Simulation summary

r2SCAN+U predicts that a neutral Si-site vacancy (v_{Si}) in LiVSiO4 [Pnma] has a change in net magnetic moment per vacancy of -4 μ_B.
the study of a molecule's splitting in DFT (r2SCAN, on a path from the gas that only a learned potential relaxed) gives the (210) surface of Gd-Ni-Zn compound GdNiZn [Pnma] (remark: on (210)) an energy barrier for dissociating gaseous H2S on the surface (r²SCAN) of 0.00 eV.
r2SCAN+rVV10 predicts that the scandium nickel silicide ScNiSi3 [Cmmm] has a compression modulus of 138 GPa.
DFT (r2SCAN) gives SrCeN2 [R-3m] a r2SCAN electronic dielectric constant of 8.22.
the study of a defect (r2SCAN, against HSE06's band edges) gives Fe in an interstitial position (Fe_{i}) in ZrSi2O6 [C2/c] an E_f(defect) at EF = (EV + EC)/2 for the most favorable chemical potentials of 1.15 eV and a formation energy of the interstitial with the Fermi level at midgap, referenced to the pure element of 1.15 eV.
DFT (r2SCAN) gives LuTiSb [I4/mmm] an average volume per atom of 22.6 Å3/atom.
r2SCAN+U+rVV10 predicts that In2MoO6 [P321] has a modulus of rigidity (G) of 61 GPa and a modulus of elasticity of 162 GPa.
r2SCAN+rVV10 predicts that ordered MgTe0.25Se0.75 [P-43m] has an E_form of -1.33 eV/atom.